Calculated properties

* α-AlF3(11-20), ligand transfer F* + SiCl4 → Cl* + SiFCl3, which hands Cl to a top Al atom (originally bonded to 5 F), 1.39 nm² cell: r2SCAN+rVV10 interatomic Cl-Al distance in the activated complex (bond made by the reaction) 2.23 angstrom, interatomic Si-F distance in the activated complex (bond made by the reaction) 1.67 angstrom, silicon-chlorine distance in the transition-state geometry, for the bond that breaks 2.52 angstrom, fluorine-aluminum distance in the transition-state geometry, for the bond that breaks 1.92 angstrom, lower bound on the imaginary frequency of the transition state 45 cm^-1